Computed values

According to EAM (force field), Co1 Cu3 Pt2 (space group Pmmm, orthorhombic) (+1.5% biaxial strain in the (001) plane, other dimensions held) has an energy relative to the unstrained cell of 6.018 meV/atom and a mean in-plane stress, positive in tension of 5.046 GPa.
At the r2SCAN+rVV10 level, Se1 Te2 (space group P6$_{3}$mc, hexagonal) (+1.5% uniaxial strain along [0001]) shows an energy relative to the unstrained cell of 0.493 meV/atom and a uniaxial stress, positive in tension of 0.372 GPa.
At the DFT (r2SCAN) level, In2Al4P5Sb (space group P3m1) (+0.5% biaxial strain in the (10-10) plane) shows an energy relative to the unstrained cell of 0.547 meV/atom and a mean in-plane stress, positive in tension of 0.751 GPa.
According to PET-MAD-S 1.6 (machine-learned potential), Co1 Pt1 Ru5 Ta5 (space group Imm2, orthorhombic) (+6.75% shear strain between [010] and [001]) has an energy relative to the unstrained cell of 22.29 meV/atom and a shear stress of 7.041 GPa.
At the Stillinger-Weber (force field) level, Se1 Te2 Zn3 (space group C222, orthorhombic) (-0.75% biaxial strain in the (001) plane) (remark: doubtful: it relaxed to a cell whose proportions differ from the given one's by over 8%) shows an energy relative to the unstrained cell of 0.707 meV/atom and a mean in-plane stress, positive in tension of -0.620 GPa.
At the GFN1-xTB (tight binding) level, C4 Ti2 V1 Zr1 (space group C2/m, monoclinic) (-1.2% biaxial strain in the (001) plane) shows an energy relative to the unstrained cell of 4.233 meV/atom and a mean in-plane stress, positive in tension of -6.247 GPa.
According to DFT (PBEsol), Ca1 Co1 Ge2 Ni1 (space group I$\bar{4}$m2, tetragonal) (-1% biaxial strain in the (001) plane) has an energy relative to the unstrained cell of 1.504 meV/atom and a mean in-plane stress, positive in tension of -1.295 GPa.
At the DFT (PBEsol) level, As3 W1 Y1 (space group P2$_{1}$/m, monoclinic) (-1.5% biaxial strain in the (001) plane, other dimensions held) shows an energy relative to the unstrained cell of 3.833 meV/atom and a mean in-plane stress, positive in tension of -1.345 GPa.
At the PET-MAD-S 1.6 (machine-learned potential) level, Ruddlesden-Popper Ba$_{2}$ZrO$_{4}$ (+2% uniaxial strain along [001]) shows an energy relative to the unstrained cell of 3.231 meV/atom and a uniaxial stress, positive in tension of 2.983 GPa.
According to HSEsol, AlB2-type chromium diboride (+2% biaxial strain in the (0001) plane, other dimensions held) (remark: doubtful) has an energy relative to the unstrained cell of 14.54 meV/atom and a mean in-plane stress, positive in tension of 14.07 GPa.
At the rSCAN level, TlAlPo2 (space group I4/mcm) (+1.5% biaxial strain in the (001) plane) shows an energy relative to the unstrained cell of 1.899 meV/atom and a mean in-plane stress, positive in tension of 0.613 GPa.
According to MACE-MPA-0 (machine-learned potential), Ag4 Co3 Ir1 Te8 (space group R$\bar{3}$m, rhombohedral) (-1% biaxial strain in the (0001) plane) has an energy relative to the unstrained cell of 1.636 meV/atom and a mean in-plane stress, positive in tension of -1.031 GPa.
At the DFT (r2SCAN) level, As3 Ge2 Hg2 P1 (space group C2, monoclinic) (-0.5% biaxial strain in the (001) plane) shows an energy relative to the unstrained cell of 0.532 meV/atom and a mean in-plane stress, positive in tension of -0.631 GPa.
At the rigid-ion Morse (force field) level, pseudobrookite-type magnesium dititanate (+1.6% biaxial strain in the (010) plane) shows an energy relative to the unstrained cell of 6.052 meV/atom and a mean in-plane stress, positive in tension of 5.095 GPa.
According to DFT (PBEsol), La2Ir4GeSi3 (space group P-4m2) (-3.6% biaxial strain in the (001) plane, other dimensions held) has an energy relative to the unstrained cell of 63.39 meV/atom and a mean in-plane stress, positive in tension of -17.20 GPa.
At the optB88-vdW level, Cd3 S2 Te2 Zn1 (space group R3m, rhombohedral) (-0.5% biaxial strain in the (0001) plane) shows an energy relative to the unstrained cell of 0.384 meV/atom and a mean in-plane stress, positive in tension of -0.422 GPa.
At the GFN1-xTB (tight binding) level, tetradymite-type Bi$_{2}$Te$_{2}$Se (+1.5% uniaxial strain along [1-100]) shows an energy relative to the unstrained cell of 0.671 meV/atom and a uniaxial stress, positive in tension of 0.517 GPa.
According to MACE-MPA-0 (machine-learned potential), C2 Fe1 Sc1 (space group Amm2, orthorhombic) (-0.8% biaxial strain in the (001) plane) has an energy relative to the unstrained cell of 1.352 meV/atom and a mean in-plane stress, positive in tension of -2.583 GPa.
According to DFT (PBEsol), Ge5 Se3 Sn2 Te4 (space group Cm, monoclinic) (+3% biaxial strain in the (100) plane, other dimensions held) has an energy relative to the unstrained cell of 14.36 meV/atom and a mean in-plane stress, positive in tension of 2.723 GPa.
According to DFT (PBEsol), Cu1 Ga2 Pt1 Sr1 (space group P4/nmm, tetragonal) (+1.5% biaxial strain in the (001) plane, other dimensions held) has an energy relative to the unstrained cell of 4.797 meV/atom and a mean in-plane stress, positive in tension of 2.595 GPa.
At the DFT (r2SCAN) level, Bi1 O6 Pb2 Sc1 (space group R$\bar{3}$, rhombohedral) (+0.75% uniaxial strain along [0001]) shows an energy relative to the unstrained cell of 0.203 meV/atom and a uniaxial stress, positive in tension of 1.007 GPa.
At the optPBE-vdW level, CdHg3STe3 (space group Amm2) (-1% biaxial strain in the (001) plane) shows an energy relative to the unstrained cell of 0.716 meV/atom and a mean in-plane stress, positive in tension of -0.315 GPa.
According to CHGNet 0.3.0 (machine-learned potential), Hf4TiAl3 (space group Fmmm) (+1.5% biaxial strain in the (001) plane) has an energy relative to the unstrained cell of 2.838 meV/atom and a mean in-plane stress, positive in tension of 1.556 GPa.
At the SevenNet-l3i5 (machine-learned potential) level, LTO lanthanum cuprate (-1.5% biaxial strain in the (001) plane) shows an energy relative to the unstrained cell of 3.483 meV/atom and a mean in-plane stress, positive in tension of -2.680 GPa.